Calculated properties

When orthorhombic Ca-Pt-Pd-Sn compound Ca2PtPdSn4 (Amm2, #38) is calculated with revTPSS, the density of states within about 0.4 eV of the Fermi energy is 0.347 states/eV per atom.
We ran LDA on monoclinic BaSb3 (barium antimonide) (C2/m, #12) and found that its density of states within about 0.4 eV of the Fermi energy is 0.217 states/eV per atom.
When cubic Ru-Fe-Ga compound RuFe2Ga (F-43m, #216) is calculated with r2SCAN, the density of states within about 0.4 eV of the Fermi energy is 0.710 states/eV per atom, the spin polarization near the Fermi level is -48.34 % and the maximum local spin moment is 2.898 Bohr magnetons.
When a neutral Ti vacancy in TiAl5 (Cmmm) (36-atom cell) is calculated with HISS, the density of states within about 0.4 eV of the Fermi energy is 0.395 states/eV per atom.
When a neutral Al vacancy in Ca3AuAl3Ge2 (P31m) (27-atom cell) is calculated with PBEsol, the density of states within about 0.4 eV of the Fermi energy is 0.278 states/eV per atom.
When hexagonal Mg-Y-Cu compound Mg3Y2Cu (P63/mmc, #194) is calculated with HSE06, the density of states within about 0.4 eV of the Fermi energy is 0.796 states/eV per atom.
When the Ni_Ga defect in tetragonal MnGaGe (manganese gallium germanide) (P4/nmm, #129) (1/8 substitution) is calculated with r2SCAN, the density of states within about 0.4 eV of the Fermi energy is 0.382 states/eV per atom, the spin polarization near the Fermi level is 6.26 % and the maximum local spin moment is 2.400 Bohr magnetons.
We ran r²SCAN+rVV10 on a neutral Co-on-S antisite in CoTeS2 (R-3m) (28-atom cell) and found that its density of states within about 0.4 eV of the Fermi energy is 0.383 states/eV per atom.
When Si substituting for Al (next to 8 Ir) in Ir4PtAl5 (P4/mmm) (1 in 20) is calculated with SG4, the density of states within about 0.4 eV of the Fermi energy is 0.223 states/eV per atom.
When tetragonal AgFe2GaTe4 (silver iron gallium telluride) (I-42m, #121) is calculated with PBEsol, the density of states within about 0.4 eV of the Fermi energy is 0.703 states/eV per atom and the maximum local spin moment is 2.818 Bohr magnetons.
We ran r2SCAN on the I_Se defect (site 1 of 2) in monoclinic Zr6C2NSe3 (C2/m, #12) (1/9 substitution) and found that its density of states within about 0.4 eV of the Fermi energy is 0.402 states/eV per atom.
When TiPd3 (I4/mmm) is calculated with vdW-DF-cx, the density of states within about 0.4 eV of the Fermi energy is 0.662 states/eV per atom.
We ran MGGAC on the neutral Mg_i defect in tetragonal Mg-In-Bi compound Mg14InBi (P4/mmm, #123) (simulation box of 32 atoms) and found that its density of states within about 0.4 eV of the Fermi energy is 0.361 states/eV per atom.
We ran mTASK on monoclinic VB3 (vanadium boride) (C2/m, #12) and found that its density of states within about 0.4 eV of the Fermi energy is 0.165 states/eV per atom.
We ran HSE06 on the neutral Si_Co defect (next to 2 Hf and 6 Si) in orthorhombic Hf3Co2Ni2Si5 (hafnium cobalt nickel silicide) (Pmm2, #25) (simulation box of 24 atoms) and found that its density of states within about 0.4 eV of the Fermi energy is 0.178 states/eV per atom.
We ran HISS on the H_O defect (6-fold site) in orthorhombic SrCu2O3 (strontium copper oxide) (Cmmm, #65) (1/18 substitution) and found that its density of states within about 0.4 eV of the Fermi energy is 0.212 states/eV per atom.